Simulation summary

Calculations on BaTeSe2 (P4mm) (+2% biaxial strain in the (001) plane) with HSE06 yield a mean Fermi velocity of 4.345 10⁵ m/s. With vdW-DF3-opt2, we obtain for SrZn2In (F-43m) (remark: doubtful) a mean Fermi velocity of 9.923 10⁵ m/s. With r²SCAN-L, we obtain for Ca2AgIn (P4/mmm) (remark: doubtful) a mean Fermi velocity of 5.041 10⁵ m/s. Calculations on Al2ScZn (F-43m) with HSE06 (remark: doubtful) yield a mean Fermi velocity of 7.489 10⁵ m/s. Calculations on Ca2Au (I4/mmm) (on the lattice of Ca2Rh) with WC+SOC yield a mean Fermi velocity of 4.488 10⁵ m/s. With rVV10, we obtain for Ag2InGa (P4/mmm) (on the lattice of Mg2InGa) (remark: doubtful) a mean Fermi velocity of 9.802 10⁵ m/s. Calculations on ZrTaRu2 (P4/mmm) with HSEsol (remark: doubtful) yield a mean Fermi velocity of 7.356 10⁵ m/s. With LAK, we obtain for ordered MoSi0.5Ge0.5 (Amm2) (remark: doubtful) a mean Fermi velocity of 3.271 10⁵ m/s. Calculations on BaYAu2 (P4/mmm) with HSE06 yield a mean Fermi velocity of 5.430 10⁵ m/s. With r2SCAN, we obtain for Nb2MoZn (P4/mmm) (-2.25% uniaxial strain along [110]) (remark: doubtful) a mean Fermi velocity of 4.295 10⁵ m/s. With HSE06, we obtain for ZrAuCuSn (F-43m) (remark: doubtful) a mean Fermi velocity of 5.117 10⁵ m/s. With r2SCAN, we obtain for ZrHfMo (P3m1) (remark: doubtful) a mean Fermi velocity of 3.415 10⁵ m/s. Calculations on InGa (Fd-3m) with PBEsol (remark: doubtful) yield a mean Fermi velocity of 9.565 10⁵ m/s. With r2SCAN, we obtain for body-centered tetragonal indium metal a mean Fermi velocity of 16.07 10⁵ m/s. Calculations on NbGa (Cmcm) (-1.5% biaxial strain in the (010) plane) with PBEsol yield a mean Fermi velocity of 4.649 10⁵ m/s, an energy relative to the unstrained cell of 7.743 meV/atom and a mean in-plane stress, positive in tension of -5.167 GPa. Calculations on Sc2VZn (P4/mmm) (on the lattice of Sc2NbZn) with r²SCAN+rVV10 (remark: doubtful) yield a mean Fermi velocity of 2.534 10⁵ m/s. With HSE06, we obtain for Ru2RhNi (P2/m) a mean Fermi velocity of 4.859 10⁵ m/s. Calculations on NbRuMo2 (F-43m) with PBEsol (remark: doubtful) yield a mean Fermi velocity of 3.312 10⁵ m/s. With PBEsol, we obtain for CoTe2 (cobalt ditelluride) (P-3m1) (remark: doubtful) a mean Fermi velocity of 5.857 10⁵ m/s. With vdW-DF3-opt1, we obtain for InBi (indium monobismuthide) (P4/nmm) (remark: doubtful) a mean Fermi velocity of 6.589 10⁵ m/s. Calculations on ScNb2Si (P4/mmm) with optB86b-vdW (remark: doubtful) yield a mean Fermi velocity of 2.971 10⁵ m/s. With LDA, we obtain for Sc2ZrIn (Pmmm) a mean Fermi velocity of 2.409 10⁵ m/s. Calculations on Pd3In (Pm-3m) with r2SCAN (remark: doubtful) yield a mean Fermi velocity of 3.740 10⁵ m/s. With AM05, we obtain for WTa2Pt (P4/mmm) (on the lattice of WMo2Pt) (remark: doubtful) a mean Fermi velocity of 4.637 10⁵ m/s. With AM05, we obtain for Hf3Si (Pm-3m) a mean Fermi velocity of 3.646 10⁵ m/s. With optB88-vdW, we obtain for Zr3Te (Pm-3m) (on the lattice of Ti3Te) (remark: doubtful) a mean Fermi velocity of 3.910 10⁵ m/s. With HISS, we obtain for NiAs-type TiSe (P63/mmc) (-2% biaxial strain in the (11-20) plane) (remark: doubtful) a mean Fermi velocity of 3.609 10⁵ m/s. With optB86b-vdW, we obtain for NiAs-type scandium monotelluride (+1.5% uniaxial strain along [11-20]) (remark: doubtful) a mean Fermi velocity of 2.715 10⁵ m/s. Calculations on AuInAg2 (P4mm) with HSE06 (remark: doubtful) yield a mean Fermi velocity of 12.69 10⁵ m/s. With r2SCAN, we obtain for AlPt (P4/mmm) (remark: doubtful) a mean Fermi velocity of 10.07 10⁵ m/s. With WC, we obtain for BaSrLi (I4mm) (remark: doubtful) a mean Fermi velocity of 2.629 10⁵ m/s. With r²SCAN+D3(BJ)-ATM, we obtain for InSb (indium monoantimonide) (I4_1/amd) (remark: doubtful) a mean Fermi velocity of 11.32 10⁵ m/s.